* 4H-carborundum (space group No. 186), mercury-for-silicon substitution (Hg_Si), at the h site of Si, total magnetic moment 3 μ_B for q = +1 and 2 μ_B for q = 0: HISS (remark: such barriers missed their lab check, and real ones can be far lower) classical capture barrier from the configuration-coordinate curves (hole capture at charge 0) 0.24 eV, Marcus capture barrier (hole capture at charge 0) 0.19 eV
* monoclinic HfO2 (space group P21/c), Li on Hf's site, net spin 0 μB at charge -1 and 1 μB at charge -2, in a metastable form at charge -2: r²SCAN (remark: one charge is never the lowest (negative U); the carrier changes its orbital on the way; one vibration describes it poorly; the host also self-traps holes; from an extrapolated curve; such barriers missed their lab check, and real ones can be far lower) classical capture barrier from the configuration-coordinate curves (hole capture at charge -2) 0.53 eV, Marcus capture barrier (hole capture at charge -2) 0.32 eV
* alpha-quartz SiO2 (space group P3221), Sb on Si's site, net spin 1 μB at charge 0 and 0 μB at charge -1, in a metastable form at charge 0: HSE (remark: such barriers missed their lab check, and real ones can be far lower) classical capture barrier from the configuration-coordinate curves (electron capture at charge 0) 0.95 eV, Marcus capture barrier (electron capture at charge 0) 0.84 eV, classical capture barrier from the configuration-coordinate curves (hole capture at charge -1) 2.16 eV, Marcus capture barrier (hole capture at charge -1) 1.18 eV
* beta-Si3N4 (space group P63/m), Ga on Si's site, net spin 1 μB at charge 0 and 0 μB at charge -1: HISS (remark: from an extrapolated curve; such barriers missed their lab check, and real ones can be far lower) classical capture barrier from the configuration-coordinate curves (hole capture at charge -1) 0.01 eV
* indium gallium zinc oxide (space group No. 10), vanadium-for-gallium substitution, ordered-cation model, N↑ − N↓ equivalent to 0 μB at q = +2 and 1 μB at q = +1: r²SCAN (remark: such barriers missed their lab check, and real ones can be far lower) classical capture barrier from the configuration-coordinate curves (hole capture at charge +1) 0.01 eV
* elemental silicon, iron interstitial defect next to a zinc substitutional (Fe_i–Zn_Si), total magnetic moment 4 μB for q = 0 and 3 μB for q = -1: DD-r2SCAN (remark: from an extrapolated curve; such barriers missed their lab check, and real ones can be far lower) classical capture barrier from the configuration-coordinate curves (electron capture at charge 0) 0.36 eV, classical capture barrier from the configuration-coordinate curves (hole capture at charge -1) 2.32 eV
* hexagonal lanthanum(III) oxide, manganese-for-lanthanum substitution (Mn_La), total magnetic moment 2 μB for q = +2 and 3 μB for q = +1: DD-r2SCAN (remark: one charge is never the lowest (negative U); from an extrapolated curve; such barriers missed their lab check, and real ones can be far lower) classical capture barrier from the configuration-coordinate curves (electron capture at charge +2) 1.24 eV
* wurtzite GaN (space group P63mc), vacancy of Ga next to a vacancy of N, net spin 1 μB at charge -1 and 0 μB at charge -2: DD-r2SCAN (remark: such barriers missed their lab check, and real ones can be far lower) classical capture barrier from the configuration-coordinate curves (electron capture at charge -1) 0.29 eV, Marcus capture barrier (electron capture at charge -1) 0.35 eV, Marcus capture barrier (hole capture at charge -2) 0.85 eV
* α-aluminium oxide (space group No. 167), cobalt interstitial defect (Co_i), net spin moment: 0 μB for charge +3, 1 μB for charge +2, metastable defect configuration for charge +2: HISS (remark: such barriers missed their lab check, and real ones can be far lower) classical capture barrier from the configuration-coordinate curves (hole capture at charge +2) 0.16 eV, Marcus capture barrier (hole capture at charge +2) 0.13 eV
* beta-gallium sesquioxide, technetium atom occupying a gallium lattice site, on the Ga site with 4 O neighbours at a mean 1.84 Å, net spin 1 μB at charge +3 and 2 μB at charge +2, in a metastable form at charge +2: HISS (remark: the host also self-traps holes; such barriers missed their lab check, and real ones can be far lower) classical capture barrier from the configuration-coordinate curves (hole capture at charge +2) 0.00 eV, Marcus capture barrier (hole capture at charge +2) 0.00 eV
* monoclinic ZrO2 (space group P21/c), Os on Zr's site, net spin 2 μB at charge +2 and 3 μB at charge +1: HISS (remark: a lower electronic state was found; the carrier changes its orbital on the way; from an extrapolated curve; such barriers missed their lab check, and real ones can be far lower) classical capture barrier from the configuration-coordinate curves (electron capture at charge +2) 1.81 eV